formula, case, theory, remark, "log₁₀(k_TST/s⁻¹) per bond (80 °C, [preassociated etchant] = 1 M)"
the aqueous oxidation of the Si-Si bond of SiH2(SiH3)-SiH3 (a cluster model of silicon) by H2O2 with F⁻, "3 further explicit waters, etchant at 1 mol/L, its parts already together, multistep oxidation", LC-ωPBE-D3(BJ)/SMD//B3LYP-D4, this method missed its lab check; the change with temperature is unreliable, -7.6